Calculated properties

[r2SCAN + spin-orbit coupling] monoclinic K2B2S7 (space group C2/c), mobile holes (h⁺): highest power factor over relaxation time (300 K) = 4.7 ×10¹⁰ W/(m K² s), highest power factor over relaxation time (600 K) = 7.4 ×10¹⁰ W/(m K² s), highest power factor over relaxation time (900 K) = 8.6 ×10¹⁰ W/(m K² s)
[r2SCAN + spin-orbit coupling] orthorhombic LaY7O12 (space group I212121), n-type conduction: highest power factor over relaxation time (300 K) = 3.0 ×10¹⁰ W/(m K² s), highest power factor over relaxation time (600 K) = 7.9 ×10¹⁰ W/(m K² s), highest power factor over relaxation time (900 K) = 12 ×10¹⁰ W/(m K² s)
[HSE06 + spin-orbit coupling] monoclinic AgC5O3NH4S (space group C2), n-type conduction: highest power factor over relaxation time (300 K) = 12 ×10¹⁰ W/(m K² s), highest power factor over relaxation time (600 K) = 19 ×10¹⁰ W/(m K² s), highest power factor over relaxation time (900 K) = 21 ×10¹⁰ W/(m K² s)
[r2SCAN + spin-orbit coupling] tetragonal stannic fluoride (space group I4/mmm), n-type conduction: highest power factor over relaxation time (300 K) = 3.2 ×10¹⁰ W/(m K² s), highest power factor over relaxation time (600 K) = 8.8 ×10¹⁰ W/(m K² s), highest power factor over relaxation time (900 K) = 16 ×10¹⁰ W/(m K² s)
[HSE06 + spin-orbit coupling] tetragonal ordered Cd0.2Zn0.8Se (space group I-4m2), mobile holes (h⁺): highest power factor over relaxation time (300 K) = 6.1 ×10¹⁰ W/(m K² s), highest power factor over relaxation time (600 K) = 14 ×10¹⁰ W/(m K² s), highest power factor over relaxation time (900 K) = 27 ×10¹⁰ W/(m K² s)
[r2SCAN + spin-orbit coupling] rhombohedral AgAsO3 (space group R-3), n-type conduction (remark: The undoped crystal's own electrons and holes change the coefficient by 10 μV/K or more up to 10¹⁸ per cm³ at 900 K, and the second set's often at heavier doping and lower temperature too. Those values hang on the gap, and on giving electrons and holes the same relaxation time. r2SCAN usually makes a gap too narrow. HSE06 gives these bands a gap of 2.17 eV): highest power factor over relaxation time (300 K) = 2.2 ×10¹⁰ W/(m K² s), highest power factor over relaxation time (600 K) = 6.0 ×10¹⁰ W/(m K² s), highest power factor over relaxation time (900 K) = 11 ×10¹⁰ W/(m K² s)
[r2SCAN + spin-orbit coupling] monoclinic Cd2Si2As3P (space group C2), n-type conduction: highest power factor over relaxation time (with a coefficient of at least 100 microvolt per K, 300 K) = 4.1 ×10¹⁰ W/(m K² s), highest power factor over relaxation time (with a coefficient of at least 100 microvolt per K, 600 K) = 50 ×10¹⁰ W/(m K² s)
[HSE06 + spin-orbit coupling] Ge2Sb2S5 (space group P-3m1), electrons: highest power factor over relaxation time (300 K) = 15 ×10¹⁰ W/(m K² s), highest power factor over relaxation time (600 K) = 26 ×10¹⁰ W/(m K² s), highest power factor over relaxation time (900 K) = 32 ×10¹⁰ W/(m K² s)
[r2SCAN + spin-orbit coupling] hexagonal SrIn2P2 (space group P63/mmc), n-type conduction (remark: The undoped crystal's own electrons and holes change the coefficient by 10 μV/K or more up to 10¹⁸ per cm³ at 900 K, and the second set's often at heavier doping and lower temperature too. Those values hang on the gap, and on giving electrons and holes the same relaxation time. r2SCAN usually makes a gap too narrow. HSE06 gives these bands a gap of 1.03 eV): highest power factor over relaxation time (300 K) = 27 ×10¹⁰ W/(m K² s), highest power factor over relaxation time (600 K) = 66 ×10¹⁰ W/(m K² s), highest power factor over relaxation time (900 K) = 100 ×10¹⁰ W/(m K² s)
[r2SCAN + spin-orbit coupling] monoclinic NaGeTaO5 (space group C2/c), n-type conduction: highest power factor over relaxation time (with a coefficient of at least 100 microvolt per K, 300 K) = 3.7 ×10¹⁰ W/(m K² s), highest power factor over relaxation time (with a coefficient of at least 100 microvolt per K, 600 K) = 14 ×10¹⁰ W/(m K² s)
[r2SCAN + spin-orbit coupling] orthorhombic HfCoP (space group Pnma), mobile holes (h⁺) (remark: The undoped crystal's own electrons and holes change the coefficient by 10 μV/K or more up to 10²¹ per cm³ at 300 K, up to 10²¹ at 600 K and up to 10²¹ at 900 K, and the second set's often at heavier doping and lower temperature too. Those values, of which some even have their sign reversed, hang on the overlap, and on giving electrons and holes the same relaxation time. r2SCAN can close a real gap. HSE06 gives these bands no gap): highest power factor over relaxation time (300 K) = 10 ×10¹⁰ W/(m K² s), highest power factor over relaxation time (600 K) = 4.4 ×10¹⁰ W/(m K² s), highest power factor over relaxation time (900 K) = 0.70 ×10¹⁰ W/(m K² s)
[HSE06 + spin-orbit coupling] TiNb2O7 (space group Cm), holes (remark: The holes are so heavy that they may hop rather than move in bands, which the calculation assumes): highest power factor over relaxation time (300 K) = 9.2 ×10¹⁰ W/(m K² s), highest power factor over relaxation time (600 K) = 14 ×10¹⁰ W/(m K² s), highest power factor over relaxation time (900 K) = 17 ×10¹⁰ W/(m K² s)
[HSE06 + spin-orbit coupling] AgSbTeO6 (space group P-31c), holes: highest power factor over relaxation time (300 K) = 49 ×10¹⁰ W/(m K² s), highest power factor over relaxation time (600 K) = 60 ×10¹⁰ W/(m K² s), highest power factor over relaxation time (900 K) = 60 ×10¹⁰ W/(m K² s)
[r2SCAN + spin-orbit coupling] tetragonal BiOSe (space group I4/mmm), mobile holes (h⁺) (remark: The undoped crystal's own electrons and holes change the coefficient by 10 μV/K or more up to 10¹⁹ per cm³ at 600 K and up to 10²⁰ at 900 K, and the second set's often at heavier doping and lower temperature too. Those values, of which some even have their sign reversed, hang on the gap, and on giving electrons and holes the same relaxation time. r2SCAN usually makes a gap too narrow. HSE06 gives these bands a gap of 0.86 eV): highest power factor over relaxation time (300 K) = 48 ×10¹⁰ W/(m K² s), highest power factor over relaxation time (600 K) = 85 ×10¹⁰ W/(m K² s), highest power factor over relaxation time (900 K) = 110 ×10¹⁰ W/(m K² s)
[HSE06 + spin-orbit coupling] cubic tungstic oxide (space group Im-3), mobile holes (h⁺): highest power factor over relaxation time (300 K) = 36 ×10¹⁰ W/(m K² s), highest power factor over relaxation time (600 K) = 58 ×10¹⁰ W/(m K² s), highest power factor over relaxation time (900 K) = 72 ×10¹⁰ W/(m K² s)
[r2SCAN + spin-orbit coupling] monoclinic ZnSnSbP (space group Cc), mobile holes (h⁺) (remark: The undoped crystal's own electrons and holes change the coefficient by 10 μV/K or more up to 10¹⁸ per cm³ at 600 K and up to 10¹⁹ at 900 K, and the second set's often at heavier doping and lower temperature too. Those values hang on the gap, and on giving electrons and holes the same relaxation time. r2SCAN usually makes a gap too narrow. HSE06 gives these bands a gap of 0.91 eV): highest power factor over relaxation time (300 K) = 5.7 ×10¹⁰ W/(m K² s), highest power factor over relaxation time (600 K) = 22 ×10¹⁰ W/(m K² s), highest power factor over relaxation time (900 K) = 45 ×10¹⁰ W/(m K² s)